Calculated properties

Within r²SCAN+rVV10, Ag6Au2Te3S (C2) is found to have a formation energy of -0.08 eV per atom. Within r²SCAN, HfCrSn2 (Pmma) is found to have a formation energy of -0.12 eV per atom. Within r²SCAN, Pd3C2 (P-1) is found to have a formation energy of 0.10 eV per atom. Within r²SCAN+U+rVV10, NiSc2SbO6 (P1) is found to have a formation energy of -2.67 eV per atom. Ca2TiF6 (Pmmn) was studied in r²SCAN+U, where its formation energy equals -3.95 eV per atom. YRuO4 (P2/c) was studied in r²SCAN+rVV10, where its formation energy equals -2.33 eV per atom. Within r²SCAN+rVV10, CmPS3 (P-1) is found to have a formation energy of -1.24 eV per atom. Within r²SCAN+rVV10, orthorhombic Bi2S3 (NSP calculation) is found to have a formation energy of -0.44 eV per atom. As measured, Bi2S3 (bismuthinite, Pnma) has a formation enthalpy of -143.1 kJ/mol, or -0.2966 eV/atom. InCrBr7 (P-1) was studied in r²SCAN+U+rVV10, where its formation energy equals -0.88 eV per atom. Within r²SCAN+U+rVV10, FeNbO2F4 (Pc) is found to have a formation energy of -2.86 eV per atom. Ag2Ta2Se5 (P-1) was studied in r²SCAN+rVV10, where its formation energy equals -0.65 eV per atom. Ti5Si2O (C2/m) was studied in r²SCAN, where its formation energy equals -1.23 eV per atom. Y3MnO6 (C2/c) was studied in r²SCAN+U, where its formation energy equals -3.46 eV per atom. Ru3AlSb4 (R-3m) was studied in r²SCAN+rVV10, where its formation energy equals -0.13 eV per atom. Within r²SCAN, NbN (Fm-3m) is found to have a formation energy of -1.11 eV per atom. In the lab, NbN (phase not stated) shows a formation enthalpy of -59 kcal/mol (298 K). KSn4S8 (C2/m) was studied in r²SCAN+rVV10, where its formation energy equals -0.51 eV per atom. Within GGA-PBEsol, Zr3V3C (Fd-3m) is found to have a formation energy of -0.22 eV per atom. Ga2WN4 (I-42d) was studied in r²SCAN, where its formation energy equals -0.45 eV per atom. Zn2V3O8 (P4_32_12) was studied in HSE, where its formation energy equals -2.29 eV per atom. Within r²SCAN, YGaO2 (R-3m) is found to have a formation energy of -2.38 eV per atom. Within r²SCAN, Os2Be17 (R-3m) is found to have a formation energy of -0.15 eV per atom. Ti5NiN (P4/nmm) was studied in r²SCAN, where its formation energy equals -0.69 eV per atom. Within r²SCAN, LaAlO3 (P63/mmc) is found to have a formation energy of -3.32 eV per atom. When LaAlO3 (perovskite, R-3c) is measured, the formation enthalpy is -1801.6 kJ/mol (298 K). Within r²SCAN+rVV10, SrC3 (P6_3/mmc) is found to have a formation energy of -0.12 eV per atom. Within HSE, CaSc2O4 (Pnma) is found to have a formation energy of -3.53 eV per atom. Within r²SCAN, BaV3Rh5 (P-1) is found to have a formation energy of -0.32 eV per atom. Cr2GeO5 (P-1) was studied in r²SCAN+U, where its formation energy equals -2.17 eV per atom. Within r²SCAN+rVV10, Te2S (Cm) is found to have a formation energy of 0.04 eV per atom. FeCoAu2 (P4/nmm) was studied in r²SCAN, where its formation energy equals -0.09 eV per atom. Within r²SCAN, Be2Ni5Mn4Al2Ge5O24 (P1) is found to have a formation energy of -1.96 eV per atom. Within r²SCAN, MgV2TcO6 (R3) is found to have a formation energy of -2.41 eV per atom. Within r²SCAN+U, Cu2Th2O7 (Fd-3m) is found to have a formation energy of -2.31 eV per atom.